First-principles data

When ZrNbNi₂ [Pm, monoclinic] (-3.6% [010] uniaxial strain) is calculated with DFT (r2SCAN), the D(E) averaged from about 0.2 eV below to about 0.2 eV above E_F is 1.008 states/eV per atom, the ⟨v_F⟩ is 2.305 10⁵ m/s, the energy relative to the unstrained structure is 7.756 meV atom⁻¹ and the uniaxial stress σ (positive in tension) is -4.191 GPa.

We ran rSCAN on MnFeCo3Ni3 [P4mm] (on the lattice of MnFePd3Ni3) and found that its D(E) averaged from about 0.2 eV below to about 0.2 eV above E_F is 0.712 states/eV per atom, its spin polarization P close to the Fermi level is -54.05 % and its maximum site-projected spin moment is 3.882 Bohr magnetons.

We ran DFT (PBEsol) on BaCaCd2O4 [P4/mmm] and found that its D(E) averaged from about 0.2 eV below to about 0.2 eV above E_F is 0.097 states/eV per atom.

When HfWMo₂N₄ [P3m1, trigonal] (pressure: 2.5 GPa) is calculated with MS2, the D(E) averaged from about 0.2 eV below to about 0.2 eV above E_F is 0.348 states/eV per atom.

We ran DFT (PBE) on V₃Cr₃Ga₂ [Pmm2, orthorhombic] (under +1.12% shear between [001] and [010]) and found that its D(E) averaged from about 0.2 eV below to about 0.2 eV above E_F is 1.030 states/eV per atom, its energy relative to the unstrained structure is 0.335 meV atom⁻¹ and its shearing stress (τ) is 0.749 GPa.

We ran DFT (PBEsol) on Pb₂RuGeO₆ [I4/m, tetragonal] and found that its D(E) averaged from about 0.2 eV below to about 0.2 eV above E_F is 0.459 states/eV per atom, its spin polarization P close to the Fermi level is -81.71 % and its maximum site-projected spin moment is 1.257 Bohr magnetons.

We ran DFT (PBE) on CaMnN₂ [P6₃/mmc, hexagonal] (+0.5% isotropic strain within the (11-20) plane) (remark: doubtful) and found that its D(E) averaged from about 0.2 eV below to about 0.2 eV above E_F is 0.115 states/eV per atom and its spin polarization P close to the Fermi level is 29.56 %.

When PdInSi [I4mm, tetragonal] (fixed AuInSi cell) is calculated with revPBE, the D(E) averaged from about 0.2 eV below to about 0.2 eV above E_F is 0.469 states/eV per atom and the ⟨v_F⟩ is 8.470 10⁵ m/s.

We ran DFT (PBEsol) on rock-salt SiC and found that its D(E) averaged from about 0.2 eV below to about 0.2 eV above E_F is 0.142 states/eV per atom and its energy per atom referenced to the P63mc structure is 661.0 meV atom⁻¹.

When Zr₄WSi₅ [R-3m, rhombohedral] (pressure: 4 GPa) is calculated with DFT (r2SCAN) (remark: doubtful), the D(E) averaged from about 0.2 eV below to about 0.2 eV above E_F is 0.280 states/eV per atom.

When Pb₂SnHgTe₄ [P4/mmm, tetragonal] (biaxially strained by +4.5% in the (110) plane, cell otherwise fixed) is calculated with DFT (PBEsol), the D(E) averaged from about 0.2 eV below to about 0.2 eV above E_F is 0.351 states/eV per atom, the energy relative to the unstrained structure is 39.05 meV atom⁻¹ and the average of the two in-plane principal stresses (tension taken as positive) is 3.756 GPa.

We ran optB88-vdW on Au3Ag2In2Sn3 [Pm] (at 1.5 GPa) and found that its D(E) averaged from about 0.2 eV below to about 0.2 eV above E_F is 0.378 states/eV per atom.